{"compound": "Ba4YMn3O12", "space_group": "R-3m", "system": "at 600 K", "method": "r²SCAN+U", "lattice contribution to the thermal conductivity along a within one grain of size 100 nm [W/(m·K)]": 1.1, "lattice thermal conductivity along the b axis within a single 100 nm grain [W/(m·K)]": 1.1, "c-axis lattice thermal conductivity of a single 100 nm grain [W/(m·K)]": 1.3}
{"compound": "Ho6WO12", "space_group": "R-3", "system": "at 300 K", "method": "r²SCAN", "lattice contribution to the thermal conductivity along a within one grain of size 100 nm [W/(m·K)]": 2.6, "lattice thermal conductivity along the b axis within a single 100 nm grain [W/(m·K)]": 2.6, "c-axis lattice thermal conductivity of a single 100 nm grain [W/(m·K)]": 3.4}
{"compound": "monoclinic NdS6Y3", "space_group": "P21/m", "system": "at T = 600 K", "method": "r²SCAN", "lattice contribution to the thermal conductivity along a within one grain of size 100 nm [W/(m·K)]": 1.1, "lattice thermal conductivity along the b axis within a single 100 nm grain [W/(m·K)]": 2.0, "c-axis lattice thermal conductivity of a single 100 nm grain [W/(m·K)]": 1.3}
{"compound": "orthorhombic Ga5P3Te3", "space_group": "Pmm2", "system": "at T = 600 K", "method": "r²SCAN+rVV10", "lattice contribution to the thermal conductivity along a within one grain of size 100 nm [W/(m·K)]": 4.2, "lattice thermal conductivity along the b axis within a single 100 nm grain [W/(m·K)]": 1.6, "c-axis lattice thermal conductivity of a single 100 nm grain [W/(m·K)]": 1.8}